Computed values

With r2SCAN+U, we obtain for BaPbCr2O5 (space group P21) a ΔH_f of -2.23 eV/atom. With DFT-r2SCAN, we obtain for rhombohedral Co2Cu3 intermetallic (space group #166) a calculated density of 9.19 g/cm3, a cohesive energy (E_coh) of 4.17 eV/atom and a DOS at the Fermi level of 0.434 per eV per atom.